DFT results

Task: estimate the HSE06 hybrid DFT result for a substitutional Sb impurity at the Se site (next to 3 Ga) in ordered In0.75Ga0.25Te0.5Se0.5 in P3m1 (1-in-8 replacement) (remark: doubtful).
Answer: cell spin magnetic moment 0.500 μ_B and largest on-site spin moment 0.099 μ_B

Q: What does DFT-LDA give for a sheet of MoVTe4 in Pmma (1-layer slab)?
A: The electron work function is 5.19 eV.

Task: estimate the DFT (PBEsol) result for ordered ZnSe0.2Te0.8 in R3m.
Answer: θ_D from elastic constants 231.1 K

Q: What does DFT (PBEsol) give for Ga2AlPAs2 in P3m1?
A: The volume per atom is 21.9 Å^3/atom.

Q: What does rev-vdW-DF2 give for Ge substituting for Si (next to 5 Si and 5 W) in W3MoSi8 in Pmmm (1 in 16) (remark: doubtful: it includes the strain energy of another functional's geometry)?
A: The energy of substitution is 0.84 eV.

Q: What does DFT (PBEsol) give for Ti2VW3N6 in Imm2 (remark: doubtful)?
A: The D(E) averaged from about 0.4 eV below to about 0.4 eV above E_F is 0.214 states/eV per atom.

Task: estimate the PBE+D3 result for In2Te3 in R-3m.
Answer: D(E) averaged from about 0.2 eV below to about 0.2 eV above E_F 0.268 states/eV per atom

Task: estimate the DFT-LDA result for a sheet of Fe2NiSe3 in P21/m (1-layer slab).
Answer: D(E) averaged from about 0.2 eV below to about 0.2 eV above E_F 0.656 states/eV per atom, DOS spin polarization near E_F 4.49 % and largest on-site spin moment 0.260 μ_B

Q: What does DFT-LDA give for W2MoN3 in Amm2?
A: The D(E) averaged from about 0.4 eV below to about 0.4 eV above E_F is 0.533 states/eV per atom.

Task: estimate the PBE0@PBE result for the (100) facet of ordered MgSe0.4Te0.6 in C2/m (t_film = 18.3 Å).
Answer: computed direct gap E_g,dir 2.549 eV

Q: What does DFT (PBE) give for B2PSb in P3m1?
A: The computed direct gap E_g,dir is 1.137 eV.

Task: estimate the DFT (PBE) result for a substitutional Hf impurity at the Ti site in Ti2PbC in P63/mmc (1-in-16 replacement) (remark: doubtful: it includes the strain energy of another functional's geometry).
Answer: energy of substitution 0.05 eV

Q: What does WC give for the (10-10) surface of NaInO2 in R-3m (5.7 Å film)?
A: The CBM depth below vacuum is 5.06 eV.

Q: What does MACE-MPA-0 (machine-learned potential) give for the (10-10) surface of PdCo2 in P-3m1 (6.8 Å film)?
A: The surface formation energy is 1.88 J/m².

Task: estimate the Stillinger-Weber (force field) result for ordered Cd0.5Zn0.5S0.5Se0.5 in P3m1.
Answer: volume per atom 23.8 Å^3/atom

Q: What does DFT (PBEsol) give for the (11-20) facet of NaMoSO in R3m (t_film = 4.6 Å)?
A: The electron work function is 2.90 eV.

Task: estimate the DFT-LDA result for the (11-20) facet of ordered ZnSe0.5Te0.5 in P3m1 (t_film = 8.2 Å).
Answer: computed band gap 1.93 eV
In experiments on bulk ZnSe0.5Te0.5 (alloy, F-43m), the band gap is 2.3 eV.

Q: What does DFT (PBEsol) give for a neutral Cr-site vacancy (site 2 of 2) in Na3Cr3GeO8 in P2/m (simulation box of 30 atoms)?
A: The computed largest E_g near the Fermi energy is 0.800 eV and the computed gap between the highest occupied and lowest unoccupied levels is 0.086 eV.

Q: What does DFT (PBEsol) give for ordered Hf0.5Ti0.5O2 in Pmc21 (remark: doubtful)?
A: The lattice parameter b is 9.316 Å.

Task: estimate the DFT (PBEsol) result for Na8Tl2Cl3F5Br2 in Pm.
Answer: m_e* 1.27 m0

Q: What does AM05 give for RuCo2 in P-3m1?
A: The D(E) averaged from about 0.2 eV below to about 0.2 eV above E_F is 1.517 states/eV per atom, the average v_F is 3.115 10⁵ m/s, the DOS spin polarization near E_F is -25.19 % and the largest on-site spin moment is 1.495 μ_B.

Q: What does DFT (PBEsol) give for a substitutional Mg impurity at the Ti site (8-fold site) in Ti5Ge3 in P63/mcm (1-in-20 replacement)?
A: The cell length a is 7.500 Å, the lattice parameter c is 5.177 Å, the average distance from the dopant site to its 8 nearest neighbors is 2.671 Å and the volume change per atom is 0.591 %.

Q: What does HSE06@PBE give for ordered Sn0.25Ge0.25Si0.5O2 in Pm?
A: The computed band gap is 4.20 eV.

Task: estimate the r2SCAN meta-GGA result for MgZnSe2 in P4/mmm.
Answer: volume per atom 19.7 Å^3/atom